DFT results

| formula | method | distance to the nearest Hf atom (at the easiest hop's saddle) [Å] | height above the clean surface's outermost atom (at the easiest hop's saddle) [Å] | magnitude of its Hirshfeld spin moment (at the easiest hop's saddle) [μB] |
|---|---|---|---|---|
| Ge/Hf(0001) (single adatom) | PBEsol | 2.61 | 1.77 | 0.00 |